Computed values

DFT (PBEsol) gives the band of the bend of GeH bonded to three Si (2 modes per cell) at the reacting site after the step Cl* + H* → HCl(g) (with one atom from each of two neighbouring top atoms that aren't dimerised (SiH-Cl and GeH-H); each site atom also has an outer H) on otherwise H-passivated Si(001)-(2×1) surface (2.4 nm² cell) (remark: not checked against measurements; the product may have lower forms; rough, from few k-points) an IIR per cell (in-plane, x + y) of 430 km/mol.